Computed values

reaction Me-amd* → CH3NC(CH3)NCH2* + H* on Ru(10-15) precovered with 23.6 B per nm², 1.35 nm² cell, Me-amd: N,N'-dimethylacetamidinate
functional: r²SCAN+rVV10//rev-vdW-DF2
remark: the same calculation in rev-vdW-DF2 missed its lab check on clean surfaces' barriers; the barrier may be far too high, as the path may not begin at the reactant's lowest pose; the surface itself rearranges; the search may have missed a lower arrangement of the layer; the barrier may be too low, as DFT didn't follow the whole path
E_TS(covered) − E_TS(clean), both relative to the gas phase: 0.01 eV